Simulation summary

* trigonal In2AgAu3Sn3 (space group P3m1, trigonal), lattice fixed to that of In2CuAu3Sn3: vdW-DF3-opt2 (remark: doubtful) electronic density of states near the Fermi level (within about 0.2 eV) 0.295 states/eV per atom